CsLiZrF6 (space group P-31c) was studied in hybrid DFT (HSE06), where its formation energy equals -3.58 eV per atom.